First-principles data

Formula & Space group & System & Theory & Remark & Result \\
\hline
crystalline Cu(acac)2 & - & molecular crystal, space group P21/c, 2 formula units per primitive cell & rev-vdW-DF2 & - & ρ$_{calc}$ 1.630 g/cm³; length of the crystallographic unique axis 4.621 Å; lowest optic mode frequency at the Brillouin-zone centre 36 cm^-1 \\
amorphous InGaZnO4 of low density (5.53 g/cm³) & - & In atom (bonded to 5 O; to 6 O without the defect; 3.39 Å from the defect) at interstitial H (charge -1; as a hydroxyl; nearest metals Ga at 2.3 Å, Ga at 2.4 Å, Ga at 3.0 Å, Ga at 3.0 Å and Ga at 3.1 Å) & r2SCAN meta-GGA & not checked against measurements; a learned potential made the glass; metals trap two of the electrons, and in HSE06 such forms are almost never as stable as charge +1; includes a lasting rearrangement of the glass; without the cell's charged background, about 0.2 eV higher per unit of positive charge; with the core hole its sign may differ & In 1s XPS binding energy shift (initial-state approximation) referenced to the mean of all In sites in the defect-free film 0.10 eV; defect-induced initial-state shift in the In 1s binding energy of the same atom 0.15 eV \\
α-cristobalite SiO2(101) with 4.9 single silanols per nm² & - & Cl atom (in AlCl3; bonded to Al; one of 6 alike) of reacted Al2Cl6 (split into 2 × AlCl3 (on O)), coverage 0.61 per nm² & r2SCAN ΔSCF on r2SCAN+rVV10 geometries & not checked against measurements; other products may be lower & Cl 2p3/2 core-electron binding energy shift (ΔCEBE) relative to Cl bound to Al in an isolated Al$_{2}$Cl$_{6}$ molecule -1.38 eV; Cl 2p3/2 binding-energy shift excluding final-state relaxation, relative to Cl bound to Al in gaseous Al$_{2}$Cl$_{6}$ -0.80 eV; final-state term of ΔBE(Cl 2p3/2) vs. gas-phase Al$_{2}$Cl$_{6}$ (reference Cl bonded to Al) -0.58 eV \\
dissociative attachment process e + MoO$_{2}$ClBr → Br⁻ + MoO$_{2}$Cl in the gas phase & - & - & B2GP-PLYP-D3(BJ)//ωB97X-D3(BJ) & not checked against measurements & thermodynamic threshold energy at 0 K 0.57 eV \\
an adatom of Co on free-standing monolayer 2H-MoSe2 & - & - & HSE06 hybrid DFT & such sites, shapes and spins missed their lab check & Bader net charge on cobalt in charge state 0 0.44 e; Co–Se bond length to the nearest neighbor (q = -1) 2.34 Å; Co atom height h relative to the outer atomic plane of the sheet at charge -1 1.27 Å; Bader net charge on cobalt in charge state -1 0.40 e \\
elementary step SiF$_{3}$CH$_{3}$* → SiF$_{2}$CH$_{3}$* + F* on Si-terminated MoSi$_{2}$(112) (tetragonal phase) at an initial F* coverage of 14.5 nm⁻² & - & 1.24 nm² cell & harmonic transition-state theory on optB88-vdW//rev-vdW-DF2 & the same calculation in rev-vdW-DF2 missed its lab check on clean surfaces' barriers; the surface itself rearranges; the layer rearranges into a higher form than its reference, and a lower one may exist; an adsorbed state may be short-lived; the layer has a lower arrangement that the search missed; counts from the reactant's rearranged layer; the top may be too high, as its layer is in a higher form than the reactant's; may include a further rebuilding of the surface & log10 k$_{b}$ (s⁻¹ per site, unit coverages) at 300 °C 2.2 \\
zinc blende AlAs & F-43m & H replacing As (H$_{\mathrm{As}}$) & r2SCAN meta-GGA & - & number of unpaired electrons in the +2 charge state 0.0; number of unpaired electrons in the 0 charge state 0.0; number of unpaired electrons in the -1 charge state 1; number of unpaired electrons in the -2 charge state 0.0; local magnetic moment on the H atom in charge state -1, within its PAW sphere -0.01 Bohr magnetons \\
Cu4 supported on Si(100)-2×1 saturated with OH and H (one of each per dimer, all OH on the same side of the row) & - & unreacted with the surface & HSE06+D3(BJ)//r2SCAN+rVV10 & the same calculation in r2SCAN+rVV10 missed its lab check; an atom lies within the surface; may include a change of the surface itself; rests on an intact structure that is metastable against reacting with the surface; the flat form isn't level & energy of the heaped or upright form less the flat-lying form -0.05 eV \\
rock salt ZrC & Fm-3m & r2SCAN structure & r2SCAN + SOC & - & G/A (ballistic) across (001) 0.212 ×10¹⁵ S/m²; G/A (ballistic) across (110) 0.222 ×10¹⁵ S/m²; G/A (ballistic) across (111) 0.230 ×10¹⁵ S/m² \\
reaction O2* → 2 O* on Ru(0001) precovered with 2.0 tmm per nm² & - & 1.02 nm² cell, tmm: trimethylenemethane & harmonic transition-state theory on optB88-vdW//rev-vdW-DF2 & the same calculation in rev-vdW-DF2 missed its lab check on clean surfaces' barriers; an adsorbed state may be short-lived; it may split as it lands; no saddle, as the path falls straight to the products & log10 k$_{f}$(200 °C) in s⁻¹ 12.9; log10 k$_{f}$(300 °C) in s⁻¹ 12.8; log10 k$_{f}$(400 °C) in s⁻¹ 12.7 \\
sinoite (Si$_{2}$N$_{2}$O) & - & Zn replacing Si (Zn$_{\mathrm{Si}}$), charge 0, spin 1, about C1 symmetry, nucleus: Si with 1 O at 1.61 Å and 3 N at 1.71 to 1.73 Å, 1.73 Å from the atom with the most spin & PBEsol on HSE06 geometries & the isotropic part lacks core polarization & isotropic hyperfine constant a(²⁹Si) 13.4 MHz; silicon-29 dipolar hyperfine coupling constant (A∥ − A$_{iso}$)/2 0.20 MHz \\
SiBr4 adsorbed on Si-terminated ZrSi2(021) (axes c < a < b) & - & - & detailed balance with unit sticking on optB88-vdW//rev-vdW-DF2 & the same calculation in rev-vdW-DF2 missed its lab check on binding energies & log10(k$_{des}$/s⁻¹) at 200 °C 10.7; log10(k$_{des}$/s⁻¹) at 300 °C 11.6; log10(k$_{des}$/s⁻¹) at 400 °C 12.3 \\
4H-SiC & P6$_{3}$mc & F replacing C (F$_{\mathrm{C}}$), 4H polytype, charge 0, spin 1/2, on the quasi-cubic site of C, about Cs symmetry & DD-PBE0 on HSE06 geometries & - & sum of C atomic spin populations 0.28 electrons; sum of F atomic spin populations 0.02 electrons; sum of Si atomic spin populations 0.70 electrons \\
hydroxylated m-HfO$_{2}$(-111) with 2.3 terminal and 2.3 bridging OH groups per nm² & - & band of the torsion of OH bonded to Hf (mixed with the Hf-O stretch of OH bonded to Hf; one mode per cell) at the reacting site before the step OH* + aniline → NHPh* + H2O, 1.3 nm² cell & DFT (PBEsol) & such values missed their lab check in r2SCAN+rVV10 & harmonic wavenumber 537 cm^-1 \\
H transfer from adsorbed HCOOH to adsorbed acac, giving Hacac* + HCOO*, on Ir(211) & - & Hacac: acetylacetone (enol), acac: acetylacetonate & r2SCAN+rVV10//rev-vdW-DF2 & the same calculation in rev-vdW-DF2 missed its lab check; the saddle is mainly another motion than the bond's breaking & activation barrier from reactants adsorbed at infinite separation 0.35 eV \\
an isolated pair of neutral I and Ir atoms & - & lowest electronic state found, relative to the separate atoms & scalar-relativistic Hartree-Fock & not checked against measurements & pair potential V(r) at r = 0.4 Å 8716.0 eV; pair potential V(r) at r = 0.45 Å 6064.4 eV; pair potential V(r) at r = 0.5 Å 4372.9 eV; pair potential V(r) at r = 0.6 Å 2444.0 eV; pair potential V(r) at r = 0.7 Å 1416.4 eV; pair potential V(r) at r = 0.8 Å 844.0 eV \\
amorphous In-Zn oxide (In:Zn = 1:3) & - & O atom (bonded to 1 In and 3 Zn; 3.98 Å from the defect) at an O vacancy (charge 0; the missing O was bonded to 2 In and 2 Zn; nearest metals In at 1.4 Å, Zn at 2.1 Å, In at 2.7 Å, Zn at 3.2 Å and Zn at 3.3 Å) & r2SCAN meta-GGA & such values missed their lab check; a learned potential made the glass; includes a lasting rearrangement of the glass; the sign means little, as η is near 1 & oxygen-17 quadrupolar coupling C_Q -1.49 MHz; quadrupolar asymmetry parameter η$_{Q}$ 0.90 \\
gaseous Rh(CO) & - & name: carbonylrhodium & binary-encounter-Bethe (BEB) theory on Hartree-Fock orbitals with an ωB97M-V threshold & not checked against measurements; Hartree-Fock's electronic state may differ from DFT's & maximum total electron-impact ionization cross section 8.67 Å²; electron energy at which the ionization cross section peaks 83 eV \\
alpha-Al$_{2}$O$_{3}$ & - & P replacing Al (P$_{\mathrm{Al}}$), charge +1, spin 1/2, about C3 symmetry, nucleus: O with 3 Al at 1.81 to 1.94 Å, 2.23 Å from the atom with the most spin, mean of 3 alike & r2SCAN on HSE06 geometries & this charge is never the stable one; in a test radical the isotropic part was over 25% off the all-electron value & isotropic hyperfine parameter a for ¹⁷O -75.7 MHz; ¹⁷O anisotropic hfi parameter (A∥ − a)/2 -17.2 MHz \\
TaN & Fm-3m & random substitution of nitrogen by chlorine, 2.9 per 100 lattice sites, or 6% of the N sites, atoms at rest, averaged over directions & LDA + Kubo-Greenwood on PBEsol geometries & not checked against measurements; may be somewhat high, as the method gives the perfect crystal a resistivity too; the perfect host distorts too; part may come from the host's own distortion & ρ$_{res}$ 69.0 micro-ohm cm; specific residual resistivity of the defects ρ$_{0}$/c 24 μΩ cm per % of sites \\
RhCl(PF3)2 adsorbed on Rh(111) & - & - & detailed balance with unit sticking on RPBE//rev-vdW-DF2 & the same calculation in rev-vdW-DF2 missed its lab check on binding energies & log10(k$_{des}$/s⁻¹) at 200 °C 3.2; log10(k$_{des}$/s⁻¹) at 300 °C 5.8; log10(k$_{des}$/s⁻¹) at 400 °C 7.6 \\
In-Ga-Zn oxide (amorphous, 2:1:2 metal atomic ratio) & - & Ga atom (bonded to 4 O; 4.00 Å from the defect) at interstitial H (charge +1; as a hydroxyl; nearest metals Ga at 2.3 Å, Zn at 2.5 Å, In at 2.5 Å, Ga at 2.6 Å and Zn at 2.9 Å) & r2SCAN meta-GGA & such values missed their lab check; a learned potential made the glass & ⁷¹Ga quadrupolar coupling constant C_Q 18.2 MHz; quadrupolar asymmetry parameter η$_{Q}$ 0.59 \\
molecular O$_{2}$ at an interstitial site in a-Ga-Zn-O (Ga:Zn atomic ratio 1:1) & - & at a site beside a void where it rests at charge 0 as a triplet O2 molecule, with O bonded to no metal, and O bonded to no metal & HISS & a learned potential made the glass; not checked against measurements, and a related check on crystals missed; one site in one model & effective two-electron correlation energy (U_eff) 0.16 eV \\
one Hf atom on a free-standing pristine TiS$_{2}$ monolayer with the octahedral 1T structure & - & - & RPBE on r2SCAN+rVV10 geometries & the same calculation in r2SCAN+rVV10 missed its lab check & energy of the transition state for crossing the sheet, with the free atom as zero -4.67 eV \\
bare Mo(110) & - & C atom (in C8H10O2Ru; bonded to O and Ru, and to 3 Mo of the surface; one of 2 alike) of reacted tricarbonyl(2,3-dimethylbutadiene)ruthenium (split into C8H10O2Ru (on Mo) and CO (on Mo)), coverage 0.89 per nm² & PBEsol ΔSCF on r2SCAN+rVV10 geometries & its lab check passed, but had no case like this; other products may be lower & E$_{B}$(C 1s) (E$_{F}$ = 0, calibrated to one experimental line) 284.77 eV \\
SiHMe3 adsorbed on a free monolayer of MoS2, with one top S in 16 missing & - & coverage 0.72 per nm², intact & RPBE-D3//r2SCAN+rVV10 & not checked against measurements & binding energy to the surface (negative if bound) -0.48 eV \\
gaseous MoCpH(CO)3⁻ & - & doublet, rearranged, anion of: tricarbonyl(cyclopentadienyl)hydridomolybdenum & ωB97X-D3(BJ) & - & Hirshfeld charge on Mo 0.27 e; Hirshfeld atomic spin population of molybdenum 0.22 \\
Hf$_{0.5}$Zr$_{0.5}$O$_{2}$:Sm (Pca2₁, 18.8% cation-site substitution, 4.69% of O sites vacant for charge balance) & - & stress-free, one quasi-random Hf13Zr13Sm6O61 cell & r2SCAN+rVV10 & the polar phase is strongly distorted; a more distorted form of the stress-free polar phase is lower & effective coordination number of Sm 6.7; average length of bonds to Sm 2.339 Å; effective coordination number of Hf 6.5; average length of bonds to Hf 2.125 Å; effective coordination number of Zr 6.3; average length of bonds to Zr 2.136 Å \\
fluorinated silicate glass (SiOF) containing 7 at.% F (Si$_{36}$F$_{8}$O$_{68}$ cell) & - & one H2O molecule, at one cell's bottleneck, in a ring of 8 Si and 8 O atoms, centred 2.32 Å from the nearest atom of the undisturbed glass, closest contact H to O 1.85 Å & r2SCAN+rVV10 & not checked against measurements; the glass is a bond-switching model & activation energy of permeability (peak of the lowest-barrier path across the glass, gas-phase reference) -0.15 eV; migration barrier from the lowest-energy site to the highest saddle point on the most favorable path through the glass 0.39 eV; ΔZPE (permeation barrier) 0.09 eV \\
gas-phase reaction Ge(SiH3)Cl3 → Ge(SiH3)Cl2 + Cl & - & - & a collision-limit estimate on CCSD(T)//PBE0-D3(BJ) & not checked against measurements & upper-bound log10 k(p→∞) at 200 °C, with k in s⁻¹ -23.9; upper-bound log10 k(p→∞) at 300 °C, with k in s⁻¹ -16.6; upper-bound log10 k(p→∞) at 400 °C, with k in s⁻¹ -11.6 \\
the gas-phase dissociative electron attachment e⁻ + CF3CF=CH2 → CH2CFCF2 + F⁻ & - & parent molecule: 2,3,3,3-tetrafluoropropene & CCSD(T)//ωB97X-D3(BJ) & not checked against measurements & thermodynamic threshold energy at 0 K 1.72 eV \\
bare, unpassivated (-111) surface of the monoclinic polymorph of ZrO$_{2}$ & - & Cl atom (in ClH2Si; bonded to Si, and to Zr of the surface) of reacted SiH2Cl2 (split into ClH2Si (on O and Zr) and Cl (on Zr)), coverage 0.75 per nm² & r2SCAN+rVV10 & other products may be lower & Cl–Si bond length 2.13 Å; Cl–Zr(surf) bond length 2.91 Å; z coordinate relative to the highest non-hydrogen atom of the slab without adsorbate 2.0 Å \\